Calculated properties

We ran r2SCAN+rVV10 on a surface Si atom (bonded to O and 2 C, and to O of the adsorbate; 1.5 Å below the adsorbate-free surface's top heavy atom) beside reacted acetone (turned into C4H9O (with CH3 from the slab, on Si)) on TMS-silylated amorphous SiO2 with 2.1 O-SiMe3 and 2.1 OH per nm² (coverage = 0.69/nm2) (remark: one small patch, and a learned potential made the glass; the surface is metastable, as it has a lower form; other products may be lower) and found that its bond length Si-O is 1.65 Å, its shortest bond length Si-C is 1.84 Å, its longest bond length Si-C is 1.86 Å and its bond length Si-O (to the adsorbate) is 1.63 Å.
When a surface Si atom (bonded to O, Si and Ge, and to C of the adsorbate; 1.4 Å below the adsorbate-free surface's top heavy atom) beside reacted ZnEt2 (split into C2H5Zn (on Ge and O) and C2H5 (on Si)) on Si0.5Ge0.5(100), with OH on each dimer's Si and H on its Ge, on alternate sides of the row (coverage 0.82 per nm²) is calculated with r2SCAN+rVV10 (remark: one random arrangement of the alloy; other products may be lower), the bond length Si-O is 1.71 Å, the bond length Si-Si is 2.36 Å, the bond length Si-Ge is 2.41 Å and the bond length Si-C (to the adsorbate) is 1.87 Å.